| formula | symmetry | case | functional | result |
|---|---|---|---|---|
| V2Al3(110) surface | P4/m | 8.5 Å film | r2SCAN meta-GGA | mean NN distance 2.587 Å; vertical distance between the film's topmost and bottommost nuclei 7.809 Å; minimum nearest-neighbour distance 2.427 Å |
| Mg2La3Ag(110) surface | P4/mmm | 11.0 Å film | r2SCAN meta-GGA | mean NN distance 3.267 Å; vertical distance between the film's topmost and bottommost nuclei 8.582 Å; minimum nearest-neighbour distance 3.155 Å |
| yttrium orthoaluminate perovskite(001) surface | - | 7.7 Å film | HSE06 hybrid DFT | mean NN distance 1.939 Å; vertical distance between the film's topmost and bottommost nuclei 7.035 Å; minimum nearest-neighbour distance 1.812 Å |
| SrAuP | - | (100) film, about 8 Å thick (on the ordered crystal's own axes), with Cu for the outermost Au | GGA-PBEsol | mean NN distance 2.586 Å; thickness excluding van der Waals radii 6.517 Å; substituent–host nearest-neighbor distance in the film 2.302 Å |
| LiBi3O4At2(110) surface | Amm2 | 7.9 Å film | HSE06 hybrid DFT | mean NN distance 2.320 Å; vertical distance between the film's topmost and bottommost nuclei 5.807 Å; minimum nearest-neighbour distance 1.956 Å |
| O3-nickel dioxide | - | sheet, 1 layer | HSE06+D3 | mean NN distance 1.847 Å; thickness excluding van der Waals radii 1.871 Å; lattice parameter a 2.758 Å |
| BaMo3Te3(0001) surface | P6_3/m | 9.1 Å film | r2SCAN meta-GGA | mean NN distance 2.800 Å; vertical distance between the film's topmost and bottommost nuclei 7.250 Å; minimum nearest-neighbour distance 2.444 Å |
| YScN2(10-10) surface | R-3m | 3.8 Å film | r2SCAN meta-GGA | mean NN distance 2.140 Å; vertical distance between the film's topmost and bottommost nuclei 2.475 Å; minimum nearest-neighbour distance 2.076 Å |